We ran PBEsol on the (100) surface of PdNiSi2 (space group P21) (9.0 Å film) and found that its surface energy per unit area is 1.1 J/m^2.
When PdPtSi(010) (space group #12) (film 5.9 angstroms in thickness) is calculated with PBE (remark: doubtful: it includes the strain energy of another functional's geometry), the surface energy per unit area is 1.3 J/m^2.
We ran r2SCAN on the (100) surface plane of SiC (silicon carbide) (space group #40) (film 7.2 angstroms in thickness) (remark: doubtful: it includes the strain energy of another functional's geometry) and found that its surface energy per unit area is 0.6 J/m^2. When SiC (phase not stated) is measured, the mean surface energy is 2.8 J/m² (ceramic).
We ran PBE on NiSb2Sn(11-20) (space group #160) (film 4.2 angstroms in thickness) and found that its surface energy per unit area is 0.5 J/m^2.
When the (010) surface of HfTaNbC3 (space group Imm2) (6.7 Å film) is calculated with PET-OMat-S (machine-learned potential), the surface energy per unit area is 1.4 J/m^2.
We ran MACE-MPA-0 (machine-learned potential) on BGaP2(11-20) (space group #160) (film 3.5 angstroms in thickness) and found that its surface energy per unit area is 0.5 J/m^2.
We ran PET-MAD-S 1.6 (machine-learned potential) on ThCr2Si2-type As2BaRu2(101) (film 7.9 angstroms in thickness) and found that its surface energy per unit area is 1.3 J/m^2.
When Pb2Se2SnTe(100) (space group #71) (film 6.5 angstroms in thickness) is calculated with WC (remark: doubtful: it includes the strain energy of another functional's geometry), the surface energy per unit area is 0.5 J/m^2.
We ran WC on AsGaInSb(11-20) (space group #160) (film 8.5 angstroms in thickness) (remark: doubtful: it includes the strain energy of another functional's geometry) and found that its surface energy per unit area is 0.4 J/m^2.
We ran PBE+D3 on the (11-20) surface of GaAlN2 (space group P3m1) (9.4 Å film) (remark: doubtful: it includes the strain energy of another functional's geometry) and found that its surface energy per unit area is 2.3 J/m^2.
We ran LDA on the (11-20) surface of ScGaN2 (space group R-3m) (7.8 Å film) (remark: doubtful: it includes the strain energy of another functional's geometry) and found that its surface energy per unit area is 2.6 J/m^2.
When the (10-10) surface of NiFe (space group R-3m) (5.1 Å film) is calculated with EAM (force field), the surface energy per unit area is 1.8 J/m^2.
We ran PBE+D3(BJ) on tetragonal silicon disulfide(110) (space group #122) (film 13.3 angstroms in thickness) (remark: doubtful: it includes the strain energy of another functional's geometry) and found that its surface energy per unit area is 0.8 J/m^2.
We ran LDA on the (11-20) surface of PbSi9 (space group R3m) (4.0 Å film) (remark: doubtful: it includes the strain energy of another functional's geometry) and found that its surface energy per unit area is 1.0 J/m^2.
We ran LDA on AlNbRu2(110) (space group #123) (film 4.4 angstroms in thickness) (remark: doubtful: it includes the strain energy of another functional's geometry) and found that its surface energy per unit area is 2.6 J/m^2.
When beta-tin(110) (space group #141) (film 8.2 angstroms in thickness) is calculated with MACE-MPA-0 (machine-learned potential), the surface energy per unit area is 0.5 J/m^2. In experiments on Sn (I41/amd), the mean surface energy is 0.68 J/m² (solid at melting point).
We ran PBEsol+D3 on AlInO3(11-20) (space group #161) (film 7.7 angstroms in thickness) (remark: doubtful: it includes the strain energy of another functional's geometry) and found that its surface energy per unit area is 1.8 J/m^2.
When As2Ni4Zr(001) (space group #136) (film 3.7 angstroms in thickness) is calculated with PET-OMat-S (machine-learned potential), the surface energy per unit area is 1.4 J/m^2.
When the (010) surface of Ga2AlN3 (space group Imm2) (4.7 Å film) is calculated with PBE+D3(BJ) (remark: doubtful: it includes the strain energy of another functional's geometry), the surface energy per unit area is 2.3 J/m^2.
When the (110) surface of Ti (space group Fm-3m) (8.6 Å film) is calculated with MEAM (force field), the surface energy per unit area is 2.6 J/m^2. In experiments on Ti (P63/mmc), the mean surface energy is 1.7 J/m².
When the (100) surface plane of Ni2B (dinickel boride) (space group #140) (film 9.9 angstroms in thickness) is calculated with PBE, the surface energy per unit area is 2.6 J/m^2.
When the (11-20) surface plane of SrSi2 (strontium disilicide) (space group #164) (film 4.0 angstroms in thickness) is calculated with PET-OMAD-S (machine-learned potential), the surface energy per unit area is 0.8 J/m^2.
When the (100) surface of HfSiSe (space group P4/nmm) (8.9 Å film) is calculated with r2SCAN (remark: doubtful: it includes the strain energy of another functional's geometry), the surface energy per unit area is 1.9 J/m^2.
We ran PW91 on the (100) surface plane of Bi2O2Se (bismuth oxyselenide) (space group #139) (film 5.8 angstroms in thickness) (remark: doubtful: it includes the strain energy of another functional's geometry) and found that its surface energy per unit area is 0.7 J/m^2.